Calculations on the fcc Ir(111) / about 10 Å of melt-quenched Ta2N / fcc Ir(111) junction (the lowest in energy of 3 small samples, listed from the bottom up, close-packed rows parallel, the two leads twinned) with LAK + Landauer transport (remark: the same calculation in r2SCAN missed its lab check on sharp joins of pure metals; a learned potential made the glass) yield a resistance-area product of 3.74 fΩ m², a mean electron reflectance of 87.5 % and a specific Landauer conductance (per unit area) of 0.2336 ×10¹⁵ S/m². Calculations on an In atom (bonded to 5 O; 3.61 Å from the defect) at an O vacancy (charge 0; the missing O was bonded to 2 Ga and 1 Zn; nearest metals Ga at 2.1 Å, Ga at 2.4 Å, Zn at 2.6 Å, In at 3.6 Å and In at 3.6 Å) in low-density a-InGaZnO$_{4}$ model with ρ = 4.75 g·cm⁻³ with r2SCAN meta-GGA (remark: such values missed their lab check, which had only other elements; a learned potential made the glass) yield a ¹¹⁵In NMR quadrupolar coupling parameter C_Q of 277 MHz and an asymmetry η$_{Q}$ of the quadrupole coupling tensor of 0.67.